At the r²SCAN level, tungsten substituted for silicon at the coincidence interface between silicon-terminated CoSi₂(111) and ruthenium (0001) (substitutional solute on the most compressed Si site, one solute atom per 0.86 nm² of interface, 7:13 surface-cell coincidence, in-plane rotation of 5.2°, in-plane strains of 2% and 2% in Ru) (remark: not checked against measurements; an idealized interface, with no sites tried inside the Ru) shows a segregation energy E_seg (zero: solute substituting in bulk CoSi₂, negative: bound) of 1.12 eV.